Simulation summary

compound, system, method, remark, result
ZnO (P63mc) with Ga on 6.25% of the Zn sites (2.6×10²¹ cm⁻³), "periodic array of neutral dopants, at the undoped r2SCAN lattice, no spin-orbit coupling", TASK on r2SCAN geometries, not checked against measurements, "root-mean-square matrix element for electron scattering by dopants, multiplied by the cell volume, at wavevector transfer 0.60 Å⁻¹ and 1.05 eV from the band edge 52 eV Å³"
3C polytype of SiC (F-43m) with phosphorus substituting for 3.7% of the silicon at a dopant density of 1.8×10²¹ cm⁻³, "neutral dopants in a periodic supercell, undoped r2SCAN lattice parameters, without SOC", DFT-r2SCAN, not checked against measurements, "root-mean-square matrix element for electron scattering by dopants, multiplied by the cell volume, at wavevector transfer 0.96 Å⁻¹ and 0.89 eV from the band edge 21 eV Å³"
2H-MoS2 (P63/mmc) doped on the Mo site to Re/(Re + Mo) = 12.5% (2.3×10²¹ cm⁻³), "bulk layered host at its undoped r2SCAN+rVV10 lattice constants, regularly spaced neutral dopants, without spin-orbit effects", LAK on r2SCAN+rVV10 geometries, not checked against measurements, "root-mean-square matrix element for electron scattering by dopants, multiplied by the cell volume, at wavevector transfer 1.14 Å⁻¹ and 0.02 eV from the band edge 18 eV Å³"
GaN (P63mc) with Sn on 2.78% of the Ga sites (1.2×10²¹ cm⁻³), "periodic array of neutral dopants, at the undoped r2SCAN lattice, no spin-orbit coupling", LAK on r2SCAN geometries, not checked against measurements, "root-mean-square matrix element for electron scattering by dopants, multiplied by the cell volume, at wavevector transfer 0.61 Å⁻¹ and 1.21 eV from the band edge 150 eV Å³"
SiGe (F-43m) with C replacing 3.7% of the Si atoms (8.7×10²⁰ cm⁻³), "long-range-ordered alloy, regularly spaced neutral dopants, constrained to the pristine r2SCAN cell, no SO coupling", HSE06 on r2SCAN geometries, not checked against measurements, "root-mean-square matrix element for electron scattering by dopants, multiplied by the cell volume, at wavevector transfer 1.07 Å⁻¹ and 0.12 eV from the band edge 24 eV Å³"
InGaZnO4 in the R3m structure with 25% Ti occupancy of the In positions (dopant density 3.1×10²¹ cm⁻³), "ordered uncharged dopants in a crystal with separate gallium and zinc layers, r2SCAN-optimized lattice of the undoped material, spin-orbit effects ignored", DFT-r2SCAN, "not checked against measurements; dopant states pin the Fermi level, so the carrier count is an estimate", "root-mean-square matrix element for electron scattering by dopants, multiplied by the cell volume, at wavevector transfer 1.12 Å⁻¹ and 2.69 eV from the band edge 40 eV Å³"
4H-SiC (P63mc) doped with 7.6×10²⁰ cm⁻³ P (1.56% of the Si sublattice), "periodic supercell, dopant charge state q = 0, k site next to 4 C, undoped r2SCAN cell parameters, site point group 3m, SOC not included", DFT-r2SCAN, "not checked against measurements; another form is close in energy, and other methods may prefer it", "root-mean-square matrix element for electron scattering by dopants, multiplied by the cell volume, at wavevector transfer 1.18 Å⁻¹ and 0.00 eV from the band edge 18 eV Å³"
ZnO (P63mc) with Mg on 6.25% of the Zn sites (2.6×10²¹ cm⁻³), "periodic array of neutral dopants, at the undoped r2SCAN lattice, no spin-orbit coupling", DFT-r2SCAN, not checked against measurements, "root-mean-square matrix element for electron scattering by dopants, multiplied by the cell volume, at wavevector transfer 0.60 Å⁻¹ and 1.05 eV from the band edge 24 eV Å³"
"heavily iodine-doped ZnO (P63mc, 6.25% of the oxygen replaced, 2.6×10²¹ dopant atoms/cm³)", "neutral dopants in a periodic supercell, undoped r2SCAN lattice parameters, without SOC", HSE06 on r2SCAN geometries, not checked against measurements, "root-mean-square matrix element for electron scattering by dopants, multiplied by the cell volume, at wavevector transfer 0.60 Å⁻¹ and 1.05 eV from the band edge 140 eV Å³"
SnO2 (P42/mnm) with W on 4.17% of the Sn sites (1.1×10²¹ cm⁻³), "periodic array of neutral dopants, at the undoped r2SCAN lattice, no spin-orbit coupling", LAK on r2SCAN geometries, "not checked against measurements; dopant states pin the Fermi level, so the carrier count is an estimate", "root-mean-square matrix element for electron scattering by dopants, multiplied by the cell volume, at wavevector transfer 0.65 Å⁻¹ and 1.50 eV from the band edge 53 eV Å³"
"heavily germanium-doped GaN (P63mc, 2.78% of the gallium replaced, 1.2×10²¹ dopant atoms/cm³)", "neutral dopants in a periodic supercell, undoped r2SCAN lattice parameters, without SOC", TASK on r2SCAN geometries, not checked against measurements, "root-mean-square matrix element for electron scattering by dopants, multiplied by the cell volume, at wavevector transfer 0.61 Å⁻¹ and 1.21 eV from the band edge 80 eV Å³"
Si3Ge (P-4m2) with C on 6.25% of the Ge sites (7.5×10²⁰ cm⁻³), "ordered alloy, periodic array of neutral dopants, at the undoped r2SCAN lattice, no spin-orbit coupling", LAK on r2SCAN geometries, not checked against measurements, "root-mean-square matrix element for electron scattering by dopants, multiplied by the cell volume, at wavevector transfer 0.57 Å⁻¹ and 0.21 eV from the band edge 12 eV Å³"
"As-substituted Si3Ge (P-4m2, 12.5% of the Ge sublattice, dopant concentration 1.5×10²¹ cm⁻³)", "long-range-ordered alloy, regularly spaced neutral dopants, constrained to the pristine r2SCAN cell, no SO coupling", LAK on r2SCAN geometries, not checked against measurements, "root-mean-square matrix element for electron scattering by dopants, multiplied by the cell volume, at wavevector transfer 1.14 Å⁻¹ and 0.20 eV from the band edge 63 eV Å³"
ZnO (P63mc) with Sb on 2.08% of the Zn sites (8.8×10²⁰ cm⁻³), "periodic array of neutral dopants, at the undoped r2SCAN lattice, site symmetry 3m, no spin-orbit coupling", TASK on r2SCAN geometries, "not checked against measurements; another form is close in energy, and other methods may prefer it", "root-mean-square matrix element for electron scattering by dopants, multiplied by the cell volume, at wavevector transfer 0.60 Å⁻¹ and 1.05 eV from the band edge 86 eV Å³"
monoclinic β-Ga2O3 (C2/m) with 1.67% of the Ga atoms replaced by Sn (6.3×10²⁰ cm⁻³), "dopants: neutral and periodic, site neighbors: 6 O, lattice: undoped r2SCAN, site symmetry: m, SOC: off", DFT-r2SCAN, not checked against measurements, "root-mean-square matrix element for electron scattering by dopants, multiplied by the cell volume, at wavevector transfer 0.56 Å⁻¹ and 0.92 eV from the band edge 100 eV Å³"
"Ge:Si (Fd-3m, 3.12 at.% substitutional, N_Si = 1.4×10²¹ cm⁻³)", "periodic charge-neutral doping, pristine r2SCAN lattice constants, SOC not included, using the L-valley conduction band edge", HSE06 on r2SCAN geometries, not checked against measurements, "root-mean-square matrix element for electron scattering by dopants, multiplied by the cell volume, at wavevector transfer 1.11 Å⁻¹ and 0.03 eV from the band edge 19 eV Å³"
"Ge-doped InGaZnO4 (R3m, 6.25% of Ga sites, 7.7×10²⁰ cm⁻³)", "ordered uncharged dopants in a crystal with separate gallium and zinc layers, r2SCAN-optimized lattice of the undoped material, spin-orbit effects ignored", LAK on r2SCAN geometries, not checked against measurements, "root-mean-square matrix element for electron scattering by dopants, multiplied by the cell volume, at wavevector transfer 0.60 Å⁻¹ and 1.09 eV from the band edge 66 eV Å³"
"S-substituted SnO2 (P42/mnm, O-site dopant fraction x = 2.08%, N_S = 1.1×10²¹ cm⁻³)", "periodic array of neutral dopants, at the undoped r2SCAN lattice, site symmetry m, no spin-orbit coupling", LAK on r2SCAN geometries, "not checked against measurements; another form is close in energy, and other methods may prefer it", "root-mean-square matrix element for electron scattering by dopants, multiplied by the cell volume, at wavevector transfer 0.65 Å⁻¹ and 1.50 eV from the band edge 16 eV Å³"
"B-doped β-Ga2O3 (C2/m, 8.33% of Ga sites substituted, 3.2×10²¹ cm⁻³)", "neutral dopant in a periodic supercell, site coordinated by 4 O, undoped r2SCAN lattice parameters, without SOC", TASK on r2SCAN geometries, not checked against measurements, "root-mean-square matrix element for electron scattering by dopants, multiplied by the cell volume, at wavevector transfer 0.87 Å⁻¹ and 1.74 eV from the band edge 61 eV Å³"
InGaZnO4 (R3m) with Tl on 6.25% of the In sites (7.7×10²⁰ cm⁻³), "crystal with Ga and Zn in separate layers, periodic array of neutral dopants, at the undoped r2SCAN lattice, no spin-orbit coupling", LAK on r2SCAN geometries, not checked against measurements, "root-mean-square matrix element for electron scattering by dopants, multiplied by the cell volume, at wavevector transfer 0.60 Å⁻¹ and 1.09 eV from the band edge 140 eV Å³"
InGaZnO4 (R3m) with Nb on 11.1% of the In sites (1.4×10²¹ cm⁻³), "crystal with Ga and Zn in separate layers, periodic array of neutral dopants, at the undoped r2SCAN lattice, site symmetry m, no spin-orbit coupling", LAK on r2SCAN geometries, "not checked against measurements; another form is close in energy, and other methods may prefer it", "root-mean-square matrix element for electron scattering by dopants, multiplied by the cell volume, at wavevector transfer 0.73 Å⁻¹ and 1.51 eV from the band edge 57 eV Å³"
4H-SiC (P63mc) doped with 7.6×10²⁰ cm⁻³ As (1.56% of the C sublattice), "dopants: neutral and periodic, site: hexagonal, neighbors: 4 Si, lattice: undoped r2SCAN, site symmetry: 3m, SOC: off", HSE06 on r2SCAN geometries, "not checked against measurements; another form is close in energy, and other methods may prefer it", "root-mean-square matrix element for electron scattering by dopants, multiplied by the cell volume, at wavevector transfer 1.18 Å⁻¹ and 0.00 eV from the band edge 130 eV Å³"
ZnO (P63mc) with Ga on 2.08% of the Zn sites (8.8×10²⁰ cm⁻³), "periodic array of neutral dopants, at the undoped r2SCAN lattice, no spin-orbit coupling", HSE06 on r2SCAN geometries, not checked against measurements, "root-mean-square matrix element for electron scattering by dopants, multiplied by the cell volume, at wavevector transfer 0.60 Å⁻¹ and 1.05 eV from the band edge 52 eV Å³"
SnO2 (P42/mnm) with Ce on 2.08% of the Sn sites (5.7×10²⁰ cm⁻³), "periodic array of neutral dopants, at the undoped r2SCAN lattice, no spin-orbit coupling", TASK on r2SCAN geometries, not checked against measurements, "root-mean-square matrix element for electron scattering by dopants, multiplied by the cell volume, at wavevector transfer 0.57 Å⁻¹ and 1.07 eV from the band edge 10 eV Å³"